Computed values

amorphous ternary oxide containing indium and zinc in a mole ratio of 1 to 1, O atom (bonded to 3 In and 1 Zn; 2.88 Å from the defect) at interstitial H (charge -1; as H on metal; nearest metals In at 1.8 Å, Zn at 2.3 Å, Zn at 2.6 Å, Zn at 2.7 Å and In at 3.2 Å)
functional: HSE06 on r2SCAN geometries
remark: such values missed their lab check; a learned potential made the glass; usually not the lowest form at this charge
¹⁷O quadrupolar coupling constant C_Q: -2.50 MHz

amorphous Ga2O3, O atom (bonded to 4 Ga; 2.77 Å from the defect) at interstitial H (charge -1; as a hydroxyl; nearest metals Ga at 2.5 Å, Ga at 2.5 Å, Ga at 2.6 Å, Ga at 2.7 Å and Ga at 2.7 Å)
functional: r2SCAN
remark: such values missed their lab check; a learned potential made the glass; metals trap two of the electrons, and in HSE06 such forms are almost never as stable as charge +1; includes a lasting rearrangement of the glass
¹⁷O quadrupolar coupling constant C_Q: -4.26 MHz
asymmetry parameter η of the electric field gradient tensor: 0.71